Calculated properties

Calculations on CaSbSr [No. 139] with r2SCAN+rVV10 yield a shear modulus G of 28 GPa and an E-modulus of 67 GPa.
With r2SCAN+rVV10, we obtain for In2BiAs [I-42d] a shear modulus G of 22 GPa and an E-modulus of 57 GPa.
Calculations on Ga3IrY4 [No. 25] with r²SCAN yield a shear modulus G of 34 GPa and an E-modulus of 90 GPa.
Calculations on Bi3Sc4Te [No. 65] with PBEsol yield a shear modulus G of 36 GPa and an E-modulus of 91 GPa.
With r²SCAN, we obtain for TcU2 [No. 65] a shear modulus G of 44 GPa and an E-modulus of 120 GPa.
With r²SCAN, we obtain for Sc6IrO12 [R-3] a shear modulus G of 77 GPa and an E-modulus of 201 GPa.
Calculations on CaCdO2 [No. 166] with r2SCAN+rVV10 yield a shear modulus G of 62 GPa and an E-modulus of 162 GPa.
Calculations on CoNbO8Sr4 [No. 65] with r²SCAN yield a shear modulus G of 83 GPa and an E-modulus of 208 GPa.
With r²SCAN, we obtain for ordered Mg0.5Cd0.25Zn0.25Se [No. 121] a shear modulus G of 19 GPa and an E-modulus of 52 GPa.
With r2SCAN+rVV10, we obtain for rock-salt SnTe [Fm-3m] a shear modulus G of 32 GPa and an E-modulus of 78 GPa. Measurements on SnTe (Fm-3m) find a shear modulus of 19.7 GPa (ultrasonic pulse echo) and a Young's modulus of 51.2 GPa (ultrasonic pulse echo).
Calculations on NbW [No. 65] with r²SCAN yield a shear modulus G of 77 GPa and an E-modulus of 210 GPa.
With r²SCAN, we obtain for C3Mo2Y2 [No. 12] a shear modulus G of 106 GPa and an E-modulus of 262 GPa.
With r²SCAN, we obtain for AgAlSe4Zn2 [No. 121] a shear modulus G of 24 GPa and an E-modulus of 64 GPa.
With r2SCAN+rVV10, we obtain for AsLiO4Zn [No. 146] a shear modulus G of 26 GPa and an E-modulus of 71 GPa.
Calculations on FeLaRhSi2 [No. 129] with r²SCAN yield a shear modulus G of 76 GPa and an E-modulus of 187 GPa.
Calculations on Mo15O48TeY16 [No. 2] with r2SCAN+U yield a shear modulus G of 65 GPa and an E-modulus of 174 GPa.
With r²SCAN, we obtain for Sc5Se2 [C2/c] a shear modulus G of 26 GPa and an E-modulus of 69 GPa.
Calculations on In4O9Sc2 [No. 165] with r²SCAN yield a shear modulus G of 73 GPa and an E-modulus of 192 GPa.
Calculations on FeRh4Si2 [Pnma] with r²SCAN yield a shear modulus G of 81 GPa and an E-modulus of 216 GPa.
With r²SCAN, we obtain for CrAl3 [I4/mmm] a shear modulus G of 90 GPa and an E-modulus of 208 GPa.
Calculations on LiHC2O2 [No. 2] with r2SCAN+rVV10 yield a shear modulus G of 20 GPa and an E-modulus of 53 GPa.
Calculations on AgCo6Y12 [No. 204] with r²SCAN yield a shear modulus G of 24 GPa and an E-modulus of 61 GPa.
Calculations on IrMn3Ta2 [No. 166] with r²SCAN yield a shear modulus G of 117 GPa and an E-modulus of 289 GPa.
With r²SCAN, we obtain for Mg3WO6 [R-3] a shear modulus G of 73 GPa and an E-modulus of 188 GPa.
Calculations on ordered GeTe0.875Se0.125 [No. 160] with r2SCAN+rVV10 yield a shear modulus G of 28 GPa and an E-modulus of 66 GPa.
With r²SCAN, we obtain for NbOSc3 [No. 221] a shear modulus G of 51 GPa and an E-modulus of 132 GPa.
With r²SCAN, we obtain for HgIn3Sr2 [No. 8] a shear modulus G of 26 GPa and an E-modulus of 65 GPa.
Calculations on S2Ta5 [No. 139] with r2SCAN+rVV10 yield a shear modulus G of 64 GPa and an E-modulus of 161 GPa.
Calculations on N4TiY5 [No. 12] with r²SCAN yield a shear modulus G of 73 GPa and an E-modulus of 179 GPa.
Calculations on In3NbTi4 [No. 123] with r²SCAN yield a shear modulus G of 57 GPa and an E-modulus of 148 GPa.
With r2SCAN+rVV10, we obtain for In24RhAs7Se48 [P1] a shear modulus G of 9 GPa and an E-modulus of 25 GPa.
Calculations on As4FeRh [No. 10] with r²SCAN yield a shear modulus G of 95 GPa and an E-modulus of 230 GPa.